Task: estimate the RPBE result for Cu diffusion along the Σ19 (331)[1-10] symmetric tilt grain boundary in fcc Al (remark: the same calculation in r2SCAN missed its lab check).
Answer: migration barrier of the pair of substitutional Cu and a vacancy on Al sites (along [1-10]) 0.47 eV, migration barrier of the pair of substitutional Cu and a vacancy on Al sites (along [11-6]) 0.75 eV, migration barrier of the Cu interstitial or interstitialcy (along [1-10]) 0.18 eV and migration barrier of the Cu interstitial or interstitialcy (along [11-6]) 1.05 eV

Task: estimate the optB88-vdW//rev-vdW-DF2 result for BH$_{2}$ on O-precovered Ru(0001) (11.8 O/nm²) (1.02 nm² cell) (remark: the same calculation in rev-vdW-DF2 missed its lab check on clean surfaces).
Answer: formation energy (against BH3(g) and H2(g)) -1.20 eV and change in adsorption energy from the clean surface (positive if weaker) 0.89 eV

Q: What does r²SCAN+rVV10 give for one V atom on free-standing monolayer 1T-PtS2 with two S vacancies, one in each face and as close as they can be (remark: this method missed its lab check; the empty opening is metastable; a lower state that displaces an atom of the sheet isn't counted)?
A: The binding energy (at its deepest site, against the free atom, positive if bound) is 5.00 eV and the energy relative to bulk V (at its deepest site) is -0.08 eV.

Q: What does LAK on r²SCAN geometries give for an O atom (bonded to 4 In; 3.37 Å from the defect) (the lower in coupling of 2 such) at an O vacancy (charge +2; the missing O was bonded to 2 In and 1 Zn; nearest metals In at 2.4 Å, Zn at 2.5 Å, In at 2.6 Å, In at 3.3 Å and In at 3.6 Å) in amorphous In-Ga-Zn oxide (In:Ga:Zn = 10:1:1) (remark: such values missed their lab check; a learned potential made the glass; the structure isn't a minimum in HSE06; includes a lasting rearrangement of the glass; the sign means little, as η is near 1)?
A: The quadrupole coupling C_Q of ¹⁷O is 1.58 MHz.

Task: estimate the transition-state theory on r²SCAN+rVV10 result for the etch step Br2(g) → Br (held as an anion, near the surface but with no covalent bond to it) + Br (on the site's own Si and its neighbour Si), with the surface's Si-Si (the named bond) parted (the first reaction of Br2 near the Si-Si chain bond of (*Si)(*SiH)SiBr2; once the site has reacted with 1 HBr) on H-covered Si(110) with one adatom bound to each topmost Si (1.25 nm² cell) (remark: this method missed its lab check on barriers; another bond may react more easily).
Answer: log10 of the rate of crossing the barrier in s⁻¹ (from the gas at 1 Torr, per free site, 25 °C) -1.6, log10 of the rate of crossing the barrier in s⁻¹ (from the gas at 1 Torr, per free site, 250 °C) 0.0, log10 of the rate of crossing the barrier in s⁻¹ (from the gas at 1 Torr, per free site, 600 °C) 1.0, log10 of the rate constant of crossing the barrier in s⁻¹ (from the adsorbed state, 25 °C) 3.0, log10 of the rate constant of crossing the barrier in s⁻¹ (from the adsorbed state, 250 °C) 7.1 and log10 of the rate constant of crossing the barrier in s⁻¹ (from the adsorbed state, 600 °C) 9.2

Task: estimate the rev-vdW-DF2 result for gaseous Al2Mg(acac)4(OiPr)4 (from the crystal with space group Ccce, 2 formula units per primitive cell).
Answer: dipole moment 0.01 D, lowest harmonic wavenumber 17 cm-1, mean Al-O bond length 1.904 Å, mean Mg-O bond length 1.955 Å and mean bridged Al-Mg distance 2.921 Å

Task: estimate the r²SCAN result for a metal with a share of the trapped electrons at an O vacancy (charge 0) in amorphous indium-zinc oxide (2:1 In:Zn) (remark: such values missed their lab check, which had only other elements; a learned potential made the glass; some sites may ionize in a larger cell; some sites aren't minima in HSE06; some sites include a lasting rearrangement of the glass).
Answer: size of the quadrupole coupling C_Q of ¹¹⁵In (mean over the 3 sites where it's bonded to 5 O) 128 MHz

Task: estimate the RPBE on r²SCAN geometries result for one impact of a neutral 25 eV Xe atom on amorphous SiO$_{2}$ with 1.4 free OH groups per nm² (incident along the normal, on a line that passes 0.34 Å from O 0.6 Å below the top and 1.46 Å from Si 1.2 Å below the top, slab at 0 K, at the moment of the greatest force on the projectile) (remark: not checked against measurements; one trajectory, not a mean; a learned potential made the glass).
Answer: potential energy (relative to the slab at rest and the projectile far away) 5.61 eV

Task: estimate the RPBE//rev-vdW-DF2 result for the reaction AlH3(N(CH3)3)* → AlH2(N(CH3)3)* + H* on Al-terminated RuAl(100) precovered with 1.9 dmbd per nm² (1.61 nm² cell, dmbd: 2,3-dimethylbutadiene).
Answer: activation barrier from the adsorbed reactant 1.15 eV and energy of the transition state relative to the gas-phase reactant 0.17 eV

Task: estimate the LAK on r²SCAN geometries result for a Ga atom (bonded to 4 O; to 5 O without the defect; 2.84 Å from the defect) at interstitial H (charge +1; as a hydroxyl; nearest metals Ga at 2.3 Å, Ga at 2.6 Å, In at 2.7 Å, Ga at 2.8 Å and In at 3.0 Å) in amorphous multicomponent oxide with In, Ga and Zn cations in a mole ratio of 1:2:1 (remark: such values missed their lab check; a learned potential made the glass).
Answer: quadrupole coupling C_Q of ⁷¹Ga 14.6 MHz

Task: estimate the DD-r²SCAN result for Ni$_{\mathrm{Y}}$ in C-type yttria (on the Y site with 6 O neighbours at a mean 2.28 Å, net spin 2 μB at charge -1 and 1 μB at charge -2, in a metastable form at charge -1) (remark: one vibration describes it poorly; a real capture probably passes through an excited state; from an extrapolated curve; such barriers missed their lab check, and real ones can be far lower).
Answer: Marcus capture barrier (electron capture at charge -1) 0.05 eV

Q: What does r²SCAN give for amorphous Zr$_{2}$Al$_{2}$O$_{7}$ with one added Co atom (charge 0, mean over cells' lowest sites) (remark: a learned potential made the glass; charge or spin leaves the guest in some cells)?
A: The Bader charge of Co is 0.66 e and the net spin moment is 2 μB.

Q: What does DD-PBE0 on HSE06 geometries give for In on Hf's site next to Zr on Hf's site in monoclinic HfO2 (P21/c) (charge 0, spin 1/2, about C1 symmetry, nucleus: Zr with 7 O at 2.02 to 2.27 Å, part of the defect, 3.87 Å from the atom with the most spin) (remark: the isotropic part lacks core polarization)?
A: The axial ⁹¹Zr hyperfine coupling b (A∥ = a + 2b) is -0.08 MHz.

Q: What does r²SCAN-D4/SMD//B3LYP-D4 with no outer waters give for the aqueous conversion of [Te(C2HO4)(OH)3] (seesaw, singlet, ligand bound by 1 carboxyl O, protonated at carboxyl O) to [Te(C2O4)(OH)2(H2O)] (square pyramidal, singlet, ligand bound by 2 carboxyl O) (balanced by liquid water; ligand, in any protonation state: oxalate) (remark: not checked against measurements)?
A: The standard Gibbs energy change at 25 °C is 5.9 kJ/mol.

Q: What does HSE06 on r²SCAN+rVV10 geometries give for Pca2₁ HfO$_{2}$ with Sc on 9.38% and P on 9.38% of the cation sites (stress-free, one quasi-random Hf26Sc3P3O64 cell, uniform polarization reversal with oxygen crossing the cation planes, through Pbcm) (remark: not checked against measurements)?
A: The switching barrier is 178.8 meV per formula unit.

Task: estimate the r²SCAN result for an O atom (bonded to 3 Ga; 2.65 Å from the defect) at an O vacancy (charge +2; the missing O was bonded to 4 Ga; nearest metals Ga at 2.1 Å, Ga at 2.1 Å, Ga at 2.3 Å, Ga at 2.4 Å and Ga at 3.1 Å) in amorphous-phase Ga$_{2}$O$_{3}$ (remark: not checked against measurements; a learned potential made the glass; without the cell's charged background, about 0.2 eV higher per unit of positive charge; with the core hole its sign may differ).
Answer: initial-state O 1s binding-energy shift (relative to its element's mean in the defect-free film) 0.47 eV and initial-state O 1s binding-energy shift (relative to the same atom without the defect) 0.60 eV

Task: estimate the r²SCAN+rVV10//rev-vdW-DF2 result for the elementary step SiH$_{2}$I$_{2}$* → SiH$_{2}$I* + I* on Si-terminated WSi$_{2}$(112) (tetragonal phase) at an initial I* coverage of 5.6 nm⁻² (1.24 nm² cell) (remark: the same calculation in rev-vdW-DF2 missed its lab check on clean surfaces' barriers; the surface itself rearranges; the layer has a lower arrangement that the search missed; the layer rearranges into a higher form than its reference, and a lower one may exist; may include a further rebuilding of the surface).
Answer: activation barrier from the adsorbed reactant 1.73 eV

Q: What does LAK with a full core hole on r²SCAN geometries give for an O atom (neighbours Ga at 1.95 Å (which has 4 O), Zn at 1.98 Å (4 O), In at 2.14 Å (5 O), In at 2.27 Å (6 O)) in amorphous multicomponent oxide with In, Ga and Zn cations in a mole ratio of 5:1:6 (defect-free, quenched sample 6, 1 eV broadening, energy scale calibrated to ZnO's measured peak) (remark: such values missed their lab check; a learned potential made the glass)?
A: The onset of the O K-edge absorption (where the cross-section reaches 0.25 Mb) is 532.29 eV, the centroid of the O K-edge absorption (over 528 to 548 eV) is 538.34 eV, the peak energy of the O K-edge absorption (1st of 3 peaks) is 534.3 eV, the peak energy of the O K-edge absorption (2nd of 3 peaks) is 538.6 eV and the peak energy of the O K-edge absorption (3rd of 3 peaks) is 543.1 eV.

Task: estimate the r²SCAN result for gadolinium-doped Hf$_{0.75}$Zr$_{0.25}$O$_{2}$ in the polar Pca2_1 phase, Gd on 12.5% of cation sites with compensating V_O on 3.12% of O sites (stress-free, one quasi-random Hf21Zr7Gd4O62 cell, uniform polarization reversal with the polar and spacer layers swapping roles) (remark: the same calculation in r2SCAN+rVV10 missed its lab check; real films switch at far lower fields).
Answer: intrinsic coercive field from the path's steepest slope (forward) 9.2 MV/cm and intrinsic coercive field from the path's steepest slope (backward) 1.6 MV/cm

Q: What does RPBE//rev-vdW-DF2 give for the reaction Co(CH2CHCH2)(CO)2* → Co(CO)2* + CH2CHCH2* on Co/Si-terminated CoSi2(110) (remark: the barrier may be too low, as DFT didn't follow the whole path)?
A: The activation barrier from the adsorbed reactant is 0.59 eV.

Task: estimate the RPBE//rev-vdW-DF2 result for the reaction CH3CH2C* → CH3CHC* + H* on Si/Ti-terminated Ti5Si3(0001) (remark: not checked against measurements; the program warned about an electronic state).
Answer: reaction energy (each species adsorbed separately) -0.56 eV

Task: estimate the RPBE at r²SCAN's lattice result for Ca on Ga's site next to interstitial F in wurtzite GaN (P63mc) (charge -2, Cs symmetry, local vibrational mode: the highest of 8 found about its light atoms, mostly of atoms other than the defect's F) (remark: further local modes may be missing).
Answer: harmonic wavenumber 807 cm-1

Task: estimate the r²SCAN+rVV10 result for the reaction F(g) → F(surface) on Au(100) + 5.9 F/nm² (adsorbed on the bare surface) (1.34 nm² cell) (remark: this method missed its lab check).
Answer: mean reaction energy (from zero up to this coverage) -2.98 eV

Q: What does HSE06 on r²SCAN geometries give for an O atom (bonded to 2 Ga and 1 Zn; 3.93 Å from the defect) at an O vacancy holding one H (charge -1; as H on metal; the missing O was bonded to 2 Ga and 1 Zn; nearest metals Ga at 1.6 Å, Zn at 1.7 Å, Ga at 1.9 Å, Ga at 2.9 Å and Zn at 3.4 Å) in amorphous In-Ga-Zn oxide (In:Ga:Zn = 1:3:2) (remark: such values missed their lab check; a learned potential made the glass; it may ionize in a larger cell; metals trap two of the electrons, and in HSE06 such forms are almost never as stable as charge +1; the sign means little, as η is near 1)?
A: The quadrupole coupling C_Q of ¹⁷O is -4.72 MHz.